We ran MGGAC on ytterbium palladium antimonide (YbPdSb) (space group F-43m, cubic) and found that its density of states within about 0.4 eV of the Fermi energy is 0.696 states/eV per atom.
When a two-dimensional crystal of PbAt2 (two layers, turned 180°, At over At) is calculated with SCAN+rVV10, the E_vac − E_CBM is 3.91 eV.
We ran HSE on Zr6PtPd intermetallic (space group Pm-3, cubic) and found that its density of states within about 0.4 eV of the Fermi energy is 0.794 states/eV per atom.
We ran r²SCAN on CoPdMnNi intermetallic (space group P3m1, trigonal) (3 + 3 superlattice) and found that its computed bandgap energy is 0.00 eV.